Computed values

DFT-r2SCAN run on Y2Pd5Pt in Pbam finished: resistivity times mean free path along worst axis = 17.0 ×10⁻¹⁶ Ω m²
DFT-r2SCAN run on Pd3Cu2In in Cmmm finished: resistivity times mean free path along worst axis = 16.2 ×10⁻¹⁶ Ω m²
DFT-r2SCAN run on PdPt10In6 in C2/m finished: resistivity times mean free path along worst axis = 26.6 ×10⁻¹⁶ Ω m²
DFT-r2SCAN run on MoAlSi in Fdd2 finished: resistivity times mean free path along worst axis = 19.1 ×10⁻¹⁶ Ω m²
DFT-r2SCAN run on HfRu2Zn in P4/mmm finished: resistivity times mean free path along worst axis = 9.30 ×10⁻¹⁶ Ω m²
DFT-r2SCAN run on ScRh6Si4 in P-6m2 finished: resistivity times mean free path along worst axis = 24.0 ×10⁻¹⁶ Ω m²
DFT-r2SCAN run on Mg4FeRh5 in P4/mmm finished: resistivity times mean free path along worst axis = 23.2 ×10⁻¹⁶ Ω m², spin polarisation of current = 12 %
r²SCAN+rVV10 run on La2YP2 in P4/mbm finished: resistivity times mean free path along worst axis = 25.7 ×10⁻¹⁶ Ω m², spin polarisation of current = 8 %
DFT-r2SCAN run on CaNi6Ge4 in P-6m2 finished: resistivity times mean free path along worst axis = 22.7 ×10⁻¹⁶ Ω m²
DFT-r2SCAN run on Ca2Zn2Ga in C2/c finished: resistivity times mean free path along worst axis = 28.8 ×10⁻¹⁶ Ω m²
DFT-r2SCAN run on LaNi2Ga2 in P4/nmm finished: resistivity times mean free path along worst axis = 28.3 ×10⁻¹⁶ Ω m²
r²SCAN+rVV10 run on HfNbS4 in P2/m finished: resistivity times mean free path along worst axis = 116 ×10⁻¹⁶ Ω m²
DFT-r2SCAN run on Y2Pd3P in Fmmm finished: resistivity times mean free path along worst axis = 206 ×10⁻¹⁶ Ω m²
DFT-r2SCAN run on Pt4ZnAl3 in I4/mmm finished: resistivity times mean free path along worst axis = 16.3 ×10⁻¹⁶ Ω m²
DFT-r2SCAN run on K2PtNpO6 in I4/mmm finished: resistivity times mean free path along worst axis = 481 ×10⁻¹⁶ Ω m², spin polarisation of current = -98 %
r²SCAN+rVV10 run on Sr4GaSb4 in P42/nmc finished: resistivity times mean free path along worst axis = 51.3 ×10⁻¹⁶ Ω m²